Calculated properties

tetragonal Er₂AsO₂ (space group I4/mmm) by PBEsol -> magnetic moment 1.2 μB/atom
tetragonal PdAu₂In (space group P4/mmm) by HSE06 -> formation enthalpy -0.4 eV per atom
trigonal Sn₂PtSSe₅ (space group P3m1) by HSE06 -> calculated minimum direct band gap 1.540 eV
AgZn2BO4 (space group I-42m) by PBEsol+U -> calculated Eg 0.5 eV
orthorhombic FrRb₃Br₄ (space group Cmmm) by r2SCAN (remark: doubtful) -> hole effective mass mh* harmonically averaged over directions 1.678 m₀
trigonal BaAl₂SnO₆ (space group P-3m1) by SevenNet-0+D3(BJ) (machine-learned potential) (remark: doubtful: the cell is unstable against strain in DFT) -> elastic modulus C44 82.31 GPa, Poisson's ratio νH in the Hill approximation 0.353
rhombohedral NiZnSn₂O₆ (space group R3) by PBEsol (remark: without LO-TO splitting) -> highest Γ-point phonon frequency 589 1/cm
tetragonal Cs₂CaBr₂I₂ (space group I4/mmm) by PET-OMat-S (machine-learned potential) -> bulk modulus K 12 GPa
rhombohedral KScSe₂ (space group R3m) by r2SCAN -> volume per atom 26 Å³/atom
tetragonal Hf₄CN (space group I-4m2) by r2SCAN+SOC -> volume per atom 16 Å³/atom
tetragonal TaAs (space group I4₁md), at 8 GPa by PBEsol -> volume per atom 16 Å³/atom
monoclinic BaCaC₄N₄S₄ (space group C2) by PET-OMAD-S (machine-learned potential) -> VRH shear modulus G 8.73 GPa, isotropic Young's modulus in the Voigt–Reuss–Hill (VRH) scheme 23.23 GPa, Poisson's ratio νH in the Hill approximation 0.330, longitudinal sound speed in the polycrystalline material 3.677 km/s, transverse acoustic velocity vT in polycrystalline form 1.851 km/s, Debye temperature from elastic constants 231.3 K
hexagonal Ti₂AuAgAl₂ (space group P-6m2) by HSE06 -> calculated Eg 0.0 eV
orthorhombic HgSe (space group Pnma) by r2SCAN+D3(BJ) -> lowest q = 0 optical phonon frequency ν_opt (minus sign if imaginary) 13.92 1/cm
Mg2CdHgSe4 (space group I-4) by BEEF-vdW -> volume per atom 29 Å³/atom
trigonal Ga₃AlSbAs₃ (space group P3m1) by GFN1-xTB (tight binding) -> elastic modulus C44 20.07 GPa, Poisson's ratio νH in the Hill approximation 0.304, empirical-model Hv 3.924 GPa, longitudinal sound speed in the polycrystalline material 4.333 km/s, transverse acoustic velocity vT in polycrystalline form 2.300 km/s, Debye temperature from elastic constants 263.0 K
rhombohedral SrAlGaB₂O₇ (space group R3), -1.5% biaxial strain in the (0001) plane by HSE06 -> calculated minimum direct band gap 6.152 eV, total energy per atom referenced to zero strain 3.720 meV atom⁻¹, mean in-plane stress (negative in compression) -2.780 GPa
hexagonal CsNdS₂ (space group P6₃/mmc), at 3 GPa by r2SCAN -> magnetic moment 0.8 μB/atom
tetragonal GeSi₄C₅ (space group I-4m2) by WC -> calculated minimum direct band gap 1.471 eV
monoclinic CsGeF₃ (space group P2₁/m) by PBEsol -> volume per atom 22 Å³/atom
rhombohedral InAl₃AsSb₃ (space group R3m) by PET-OMAD-S (machine-learned potential) -> lowest q = 0 optical phonon frequency ν_opt (minus sign if imaginary) 31.60 1/cm, lattice thermal conductivity at 300 K, averaged over x, y and z 8.991 W m⁻¹ K⁻¹, κL (⊥ c, 300 K) 11.14 W m⁻¹ K⁻¹, c-axis κ_lat at 300 K 4.698 W m⁻¹ K⁻¹, average lattice thermal conductivity of the isotopically pure crystal at 300 K 9.062 W m⁻¹ K⁻¹
tetragonal CaBe₂PAs (space group I4mm) by MN12-SX -> calculated Eg 1.2 eV
orthorhombic Ti₃CuB₄ (space group Pmmm) by PET-OMAD-S (machine-learned potential) (remark: without LO-TO splitting) -> highest Γ-point phonon frequency 856 1/cm
orthorhombic CaAuLi (space group Imm2), at 4.5 GPa by r2SCAN+SOC -> density of states within about 0.2 eV of the Fermi energy 0.437 states/eV per atom